compound & symmetry & case & method & remark & highest phonon wavenumber at q = 0 (without LO–TO splitting) [cm-1] \\
\hline
SnPN3 & Amm2, #38 & - & PBE & without LO-TO splitting & 1049 \\
Cd2HfSnO6 & R3, #146 & - & SevenNet-0 (machine-learned potential) & without LO-TO splitting & 690 \\
YScAlN3 & P3m1, #156 & -2.4% uniaxial strain along [1-100] & LDA & without LO-TO splitting & 684 \\
WC-type MoN & - & - & BLYP & without LO-TO splitting & 447 \\